Simulation summary

With PET-MAD, on structures that it relaxed and DFT didn't, we obtain for a (111)-oriented ThGe3 surface (No. 221) (remark: on (111), next to Ge and Th) a MLIP activation barrier Ea for H2 dissociation from the gas phase at MLIP-optimized geometries of 0.44 eV, an energy barrier for H2(ads) dissociation from a machine learning force field (MLFF), with structures optimised by the same model of 0.79 eV, a H2 dissociation TS energy from a machine-learning potential on structures it optimized of 0.44 eV and a MLIP energy of adjacent coadsorbed H2 fragments (MLIP-relaxed structures) of 0.20 eV.
With PET-MAD, on structures that it relaxed and DFT didn't, we obtain for a (001)-oriented IrPd2Be3 surface (No. 123) (remark: on the Pd side of (001), nearest to Pd) a MLIP activation barrier Ea for H2 dissociation from the gas phase at MLIP-optimized geometries of 0.01 eV, an energy barrier for H2(ads) dissociation from a machine learning force field (MLFF), with structures optimised by the same model of 0.17 eV, a H2 dissociation TS energy from a machine-learning potential on structures it optimized of 0.01 eV and a MLIP energy of adjacent coadsorbed H2 fragments (MLIP-relaxed structures) of -0.42 eV.
Calculations on the (01-11) surface of Pt2Ga3 (P-3m1) with PET-MAD, on structures that it relaxed and DFT didn't (remark: on (01−11), next to Pt) yield a MLIP activation barrier Ea for H2 dissociation from the gas phase at MLIP-optimized geometries of 0.35 eV, a H2 dissociation TS energy from a machine-learning potential on structures it optimized of 0.35 eV and a MLIP energy of adjacent coadsorbed H2 fragments (MLIP-relaxed structures) of 0.11 eV.
With PET-MAD, on structures that it relaxed and DFT didn't, we obtain for the (110) surface of RhCuAl2 (Fm-3m) (remark: on (110), next to Rh) a MLIP activation barrier Ea for H2 dissociation from the gas phase at MLIP-optimized geometries of 0.19 eV and a H2 dissociation TS energy from a machine-learning potential on structures it optimized of 0.19 eV.
Calculations on a (010)-oriented YGe3 surface (No. 63) with PET-MAD, on structures that it relaxed and DFT didn't (remark: on the Y side of (010), next to Y) yield a MLIP activation barrier Ea for H2 dissociation from the gas phase at MLIP-optimized geometries of 0.31 eV, an energy barrier for H2(ads) dissociation from a machine learning force field (MLFF), with structures optimised by the same model of 0.40 eV, a H2 dissociation TS energy from a machine-learning potential on structures it optimized of 0.31 eV and a MLIP energy of adjacent coadsorbed H2 fragments (MLIP-relaxed structures) of -0.99 eV.
Calculations on the (110) surface of Pd3Te2 (Cmcm) with PET-MAD, on structures that it relaxed and DFT didn't (remark: on (110), next to Pd) yield a MLIP activation barrier Ea for H2 dissociation from the gas phase at MLIP-optimized geometries of 0.38 eV, a H2 dissociation TS energy from a machine-learning potential on structures it optimized of 0.38 eV and a MLIP energy of adjacent coadsorbed H2 fragments (MLIP-relaxed structures) of -0.01 eV.
Calculations on a (111)-oriented TaW3B4 surface (No. 25) with PET-MAD, on structures that it relaxed and DFT didn't (remark: on the WB side of (111), with the saddle 0.48 eV below the gas) yield a MLIP activation barrier Ea for H2 dissociation from the gas phase at MLIP-optimized geometries of 0.00 eV.